Calculated properties

reaction Al(CH3CH(CH2)CH3)* → Al* + CH3CH(CH2)CH3* on Al-terminated D023-ZrAl3(110); RPBE//rev-vdW-DF2 (remark: this method puts whole depositions too far uphill); energy of reaction with all species adsorbed separately 0.09 eV
adsorbate-free Ir(111), band of the antisymmetric Si-F stretch of F bonded to Si (the lower in wavenumber of 2 such; one mode per cell) at the reacting site before the step F* + SiF3* → SiF4 (earlier: SiF4 dissociates at its bond to F), 1.0 nm² surface cell; GGA-PBEsol (remark: such values missed their lab check in r2SCAN+rVV10); harmonic frequency 870 cm-1
amorphous InGaZnO4 with 6.9 OH/nm², band of the rock of CH3 bonded to C (mixed with the C-C stretch of CH3 bonded to C; the highest in wavenumber of 3 such; one mode per cell) at the reacting site before the step O-SiH2(NHtBu)* + H2O → O-SiH2(OH)* + tBuNH2 (earlier: SiH2(NHtBu)2 binds at O-H and loses NHtBu as tBuNH2), 1.2 nm² surface cell; GGA-PBEsol (remark: such values missed their lab check in r2SCAN+rVV10; one small patch, and a learned potential made the glass); harmonic frequency 1181 cm-1
the reaction cyclo[CH(SiCl3)CHCHCHCH]* → (Cp)* + SiCl3* on Si-terminated ZrSi2(021) (axes c < a < b); harmonic transition-state theory on RPBE//rev-vdW-DF2; log10 of the rate constant of the forward reaction in s⁻¹ at 200 °C -4.6; log10 of the rate constant of the forward reaction in s⁻¹ at 300 °C -1.3; log10 of the rate constant of the forward reaction in s⁻¹ at 400 °C 1.1; log10 kb (s⁻¹ per site, unit coverages) at 300 °C -5.8; log₁₀ of the surface reaction probability per collision from the gas phase at 300 °C -21.0
La2O3(0001) (hexagonal, hydroxylated, 10.0 OH/nm²), surface O atom (bonded to 2 La, and to Zr of the adsorbate; 0.2 Å below the adsorbate-free surface's top heavy atom; one of 2 alike) beside the adsorbed product of the step O-H* + O-Zr(NEtMe)3* → (O)2Zr(NEtMe)2* + HNEtMe (earlier: Zr(NEtMe)4 binds at O-H and loses NEtMe as HNEtMe), adsorbate coverage of 0.83 per nm²; r2SCAN on r2SCAN+rVV10 geometries (remark: one of several forms of this termination; the surface is metastable, as it has a lower form; the product may have lower forms); Bader effective charge of oxygen in the ground state -1.31 e; initial-state ΔBE(O 1s) range across like atoms (max − min) 0.21 eV
Al_2 cluster on Si(111):H with each top-layer Si atom bonded to one H, most stable configuration found, no reaction with the surface; r2SCAN+rVV10 (remark: this method missed its lab check; the intact adatom is only metastable; rests on an intact structure that is metastable against reacting with the surface); cluster binding energy per atom vs. separated adatoms on the surface (positive = bound) 0.50 eV; energy to remove one atom from the cluster as an isolated adatom 1.01 eV
AlN (P63mc), recoiling Al atom, wurtzite structure, bonded to 4 N, 192-atom cell at 0 K, kicked along [-0.52 1 -0.48 0.13], 41° from pointing at a bonded neighbour, on a line that passes 0.4 Å from the Al atom 3.1 Å ahead, one trajectory after a recoil of 61.6 eV; RPBE on r2SCAN geometries (remark: not checked against measurements); trajectory's peak potential energy above that of the defect-free crystal 45.06 eV
RuSi (Pm-3m), Al migration by the vacancy mechanism, on Si's site, paired with a vacancy of Si; r²SCAN (remark: this method missed its lab check); diffusion activation energy at constant vacancy concentration 2.81 eV
H interstitial close to the Ge(001)/GeO2 interface, 0.1 Å into the Ge from interface 2, bonded to 1 O at charge +1, bonded to 1 O at charge -1; HSE (remark: one site in one model; one charge is only metastable; the H stays a proton, with its electrons on the stack's own atoms; this method missed its lab check; includes rebonding); ΔQ (+1/0) 9.6 amu^½ Å
gaseous CrCpF, name: (cyclopentadienyl)fluorochromium; r2SCAN-D4//ωB97X-D3(BJ) (remark: not checked against measurements); vertical IP 6.96 eV; adiabatic ionization energy 6.75 eV; vertical electron affinity 0.67 eV; adiabatic electron affinity EA_ad 0.98 eV; anion vertical detachment energy 1.62 eV
GaN with SiO2 films on its polar faces, O atom (bonded to 1 Si at 1.65 Å and 2 Ga at 1.98 to 2.00 Å; 3.0 Å from the defect's centre; 0.6 Å into the amorphous SiO2 from the interface at the Ga face (0001) of GaN) at an N vacancy with added O (charge +1; 1.3 Å into the GaN from the interface at the Ga face (0001) of GaN) in a stack; PBEsol ΔSCF on HSE06 geometries (remark: atoms' shifts narrowly missed their lab check; one small model of the interface); oxygen 1s binding energy minus its average over the interior of the amorphous SiO2 lacking the defect 0.00 eV; O 1s core-level shift in the initial-state approximation, relative to the average for atoms inside the amorphous SiO2 in the absence of the defect 1.32 eV; O 1s binding energy shift arising from final-state effects, relative to the average line inside the amorphous SiO2 in the absence of the defect -1.32 eV
ZnO, Na_Zn-Li_Zn associate, charge -1, spin 1/2, about C1 symmetry, nucleus: Zn with 4 O at 1.95 to 1.99 Å, 1.99 Å from the atom with the most spin; DD-PBE0 on HSE06 geometries (remark: the isotropic part lacks core polarization); a_iso(⁶⁷Zn) -19.0 MHz; Zn-67 anisotropic HFCC A_dip (A∥ = A_iso + 2A_dip) -1.91 MHz
Al(CH3CH(CH2)CH3)2(Me-amd) adsorbed on Al/Ir-terminated IrAl(110), Me-amd: N,N'-dimethylacetamidinate; rev-vdW-DF2 (remark: this method missed its lab check on binding energies); adsorption free energy in the harmonic approximation at 300 °C and 10 Pa -0.27 eV; adsorption free energy in the harmonic approximation at 400 °C and 10 Pa 0.08 eV
Fe on Ga's site with added H near the interface of Al2O3 on GaN(0001), 3.4 Å inside GaN from interface 1, Al2O3/GaN on the (0001) Ga face; HSE (remark: one site in one model; the passivant doesn't stay bonded at the defect; its depth differs with its charge; not checked against measurements); H dissociation energy to an interstitial site 5.1 Å into GaN, EF at EV of GaN (positive if bound) 0.20 eV
reaction Rh(acac)(CO)2* + O* → Rh(CH3C(O)CHC(CH2)O)(CO)2* + OH* on Rh(211) precovered with 7.9 O per nm², 1.78 nm² cell, acac: acetylacetonate; harmonic transition-state theory on RPBE//rev-vdW-DF2 (remark: the surface itself rearranges; the layer rearranges into a higher form than its reference, and a lower one may exist; the barrier may be too high, as the path starts above the reactants' lowest state; may be too fast, as any rise to the separated fragments isn't counted); log₁₀(k1/s⁻¹), forward step, per site with θ = 1 for each adsorbed reactant, T = 200 °C -17.0; log₁₀(k1/s⁻¹), forward step, per site with θ = 1 for each adsorbed reactant, T = 300 °C -11.9; log₁₀(k1/s⁻¹), forward step, per site with θ = 1 for each adsorbed reactant, T = 400 °C -8.4
magnesium cluster (n = 5) on a bare InP(110) substrate, most stable configuration found, no reaction with the surface; rev-vdW-DF2 (remark: the same calculation in r2SCAN+rVV10 missed its lab check; a larger cell may hold a lower, longer shape; the flat form isn't level); formation energy per atom relative to the bulk metal -0.03 eV; mean adsorption energy per atom relative to free atoms (positive = exothermic) 1.40 eV; E_3 + E_2 − EN (adsorbed clusters, N the total number of atoms) 0.05 eV
4H-SiC, Ge_Si-F_C associate, 4H polytype, charge 0, spin 1/2, on the hexagonal site of Si and the quasi-cubic site of C, about C1 symmetry, nucleus: Ge with 3 C at 1.95 to 2.06 Å, part of the defect, 3.53 Å from the atom with the most spin; HSE (remark: rough, as it's sensitive to the k-mesh; the isotropic part lacks core polarization); ⁷³Ge principal hyperfine coupling constant of smallest magnitude -2.56 MHz; ⁷³Ge A-tensor principal component (second largest in magnitude) -2.65 MHz; largest-magnitude principal value of the ⁷³Ge hyperfine tensor -3.57 MHz
Mo (Im-3m), Si-C pair (Si on Mo's site and interstitial C), 108-site supercell, 3.54 Å apart, sharing 2 host neighbours, C beside 6 Mo; r²SCAN; excess relaxation volume of the pair over the two separated defects combined 0.0 Å³; maximum displacement d_max of the host atoms 0.38 Å; Bader charge on Si -0.53 e; minimum Si-Mo distance 2.72 Å; distance of the silicon atom from its nominal lattice position 0.03 Å; Bader charge on C -1.49 e
O_i near the a-Al2O3/a-InGaZnO4 interface, z = 4.4 Å into a-InGaZnO4 (z = 0 at interface 1), nearest bonded atoms 2 O at q = +2, 2 Ga and 1 Zn at q = -2; HSE (remark: one site in one model; the defect moves or rebonds away from this site); M_tot (spin) for charge state -2 0.00 μB; minimum bond length at the O atom (O–Ga bond), charge state -2 1.803 Å; IAO partial charge on O (charge state -2) -0.91 e
α-quartz SiO2, C_O-As_Si associate, M_tot = 1 μ_B at q = +2, M_tot = 0 μ_B at q = +1; r²SCAN (remark: it has rearranged away from the named sites; the same atoms are lower as another defect; such values missed their lab check); emission linewidth at 0 K for electron capture by the +2 charge state 0.66 eV
rutile SnO2 (No. 136), point defect Pt_Sn; HSE; distance between Pt and its nearest neighbor O in the +1 charge state 1.94 Å; platinum displacement from the lattice site in the +1 charge state 0.00 Å; distance between Pt and its nearest neighbor O in the 0 charge state 2.01 Å; platinum displacement from the lattice site in the 0 charge state 0.00 Å
hafnon (HfSiO4), P_Si-La_Hf associate, charge +1, spin 1/2, about C2v symmetry, nucleus: Hf with 8 O at 2.08 to 2.34 Å, 2.15 Å from the atom with the most spin, mean of 2 alike; PBEsol on HSE06 geometries (remark: not a gapped ground state in this method); site spin magnetisation (Voronoi-cell integration) -0.003 electrons
the gas-phase protolysis GeH2(NH2)2 + NH3 → GeH(NH2)3 + H2; CCSD(T)//ωB97X-D3(BJ); enthalpy change from reactants to products at 298 K -16.7 kJ mol⁻¹
C on O's site with added H near the interface of amorphous HfO2 on amorphous In3GaZn2O8, 6.4 Å into the amorphous In3GaZn2O8 from interface 2; HSE (remark: one site in one model; the passivant doesn't stay bonded at the defect); M_tot (spin) for charge state +7 0.00 μB
a single C adatom on Au(111); r2SCAN+rVV10; adatom–Au bond length (shortest) at the lowest-barrier diffusion transition state 1.94 Å; height above the topmost atom of the clean surface at the saddle point of the lowest-barrier hop 0.86 Å; Bader charge at the transition state of the lowest-barrier hop -0.33 e; abs(μ_spin) on the adatom (Hirshfeld, easiest-hop saddle) 0.00 μB
a Si vacancy near the interface of HfO2/SiO2 on Si(110), 2.8 Å into the Si from interface 1, the upper (110) face of Si against SiO2, at a site bonded to 4 Si; HSE (remark: one site in one model; one charge is only metastable; this method missed its lab check; includes rebonding); ΔQ (0/-2) 19.3 amu^½ Å
SnSSe-on-HfSe2 bilayer, AbC BcA stacked, with the SnSSe layer ordered S-Sn-Se upward, stacking notation starts at the bottom, capitals mark anions, common in-plane lattice imposed on the layers; rev-vdW-DF2 (remark: not checked against measurements); ΔV (top vacuum − bottom vacuum) 182.9 mV; frequency of the shearing vibration between rigid layers 12.2 cm-1; out-of-plane rigid-layer mode frequency 28.5 cm-1
β-Si3N4(0001) with 6.0 NH2 and 6.0 NH per nm², band of the C-H stretch of CH2 bonded to C and N (mixed with the C-H stretch of CH3 bonded to N; the lower in wavenumber of 2 such; 4 modes per cell) at the reacting site after the step N-H* + Hf(NEtMe)4 → N-Hf(NEtMe)3* + HNEtMe, 1.5 nm² cell; rev-vdW-DF2 (remark: not checked against measurements; the product may have lower forms); IR intensity per cell with the field normal to the surface 28 km/mol
6-atom Pd cluster on the Ti(0001) surface, most stable configuration found, no reaction with the surface; r2SCAN+rVV10 (remark: this method missed its lab check; a larger cell may hold a lower, longer shape; the slab's magnetism may be an artefact); energy to remove one atom from the cluster as an isolated adatom 0.42 eV; E_4 + E_2 − EN (adsorbed clusters, N the total number of atoms) 0.54 eV
wurtzite GaN (P63mc), Mn on Ga's site next to P on N's site, charge +1, spin 3/2, about Cs symmetry, nucleus: Ga with 3 N at 1.92 to 1.93 Å and 1 P at 2.25 Å, 3.72 Å from the atom with the most spin, mean of 2 alike; DD-PBE0 on HSE06 geometries (remark: the isotropic part lacks core polarization); A_iso(⁶⁹Ga) 12.7 MHz; ⁶⁹Ga anisotropic hyperfine parameter b (A∥ = a + 2b) 1.55 MHz
single Co adatom on Ta(110) with Si in a quarter of its top layer; r2SCAN+rVV10 (remark: not checked against measurements; the adatom is metastable, as it's lower once it enters or rearranges the surface; a lower route may have been missed; probably depends on the cell's size; the added element's arrangement is assumed); activation energy for adatom exchange with a surface atom 0.782 eV
SiCl(CH3)3 + CH3SH → SiCl(CH3)2(SCH3) + CH4 (gas-phase protonolysis); ωB97M-V//ωB97X-D3(BJ); Eckart tunneling correction factor for the highest transition state at 100 °C 1.7; Eckart tunneling correction factor for the highest transition state at 200 °C 1.4; Eckart tunneling correction factor for the highest transition state at 300 °C 1.2; Eckart tunneling correction factor for the highest transition state at 400 °C 1.2